First-principles data

Q: What does HSE06 hybrid DFT give for InGa3P3Sb (space group No. 160) ((0001)-plane biaxial strain: +0.5%)?
A: The computed smallest direct gap is 0.369 eV, the energy relative to the unstrained cell is 0.579 meV/atom and the mean in-plane stress, positive in tension is 0.781 GPa.

Task: estimate the r2SCAN meta-GGA result for In3Al2P2Sb3 (space group No. 160) ((0001)-plane biaxial strain: -3%).
Answer: strain normal to the (0001) plane 1.722 %

Q: What does rVV10 give for Zr2GeAsTe2 (space group No. 115)?
A: The bulk modulus is 69 GPa.

Task: estimate the N12 result for TiMoCN (space group No. 166).
Answer: density of states within about 0.2 eV of the Fermi level 0.526 states/eV per atom

Task: estimate the HSE06 hybrid DFT result for CdZn3S3Te (space group Cm) (+3% uniaxial strain along [100], other dimensions held).
Answer: computed band gap 1.0 eV

Task: estimate the PET-MAD-S 1.6 (machine-learned potential) result for ordered Hg0.8Mg0.2S (space group No. 160).
Answer: elastic constant C44 11.98 GPa, Poisson's ratio (Hill average) 0.386, longitudinal speed of sound in a polycrystal 3.360 km/s, transverse speed of sound in a polycrystal 1.446 km/s and elastic Debye temperature 165.4 K

Task: estimate the r2SCAN meta-GGA result for scheelite LuNbO4 (space group I41/a) (+0.5% biaxial strain in the (001) plane).
Answer: lowest optical phonon at the zone centre (negative if imaginary) 108.2 cm⁻¹, mean electronic relative permittivity 4.579, long-wavelength refractive index (mean over directions) 2.140 and birefringence (extraordinary less ordinary index) -0.082

Q: What does PET-OMat-S (machine-learned potential) give for K4SiCN4 (space group No. 12)?
A: The volume is 21 Å³ per atom.

Q: What does HSE12s give for Mo3In (space group No. 123) (fixed Ta3In cell)?
A: The computed band gap is 0.0 eV.

Task: estimate the PET-OMat-S (machine-learned potential) result for NbCoSi2 (space group No. 129).
Answer: lowest optical phonon at the zone centre (negative if imaginary) 141.3 cm⁻¹

Task: estimate the optB86b-vdW result for Nb3WSn2 (space group No. 38).
Answer: density of states within about 0.2 eV of the Fermi level 0.536 states/eV per atom

Q: What does rVV10 give for Bi2Sb2S3Te3 (space group No. 166) (+2.25% shear, axes [1-100] and [0001])?
A: The energy relative to the unstrained cell is 1.165 meV/atom and the shear stress is 0.559 GPa.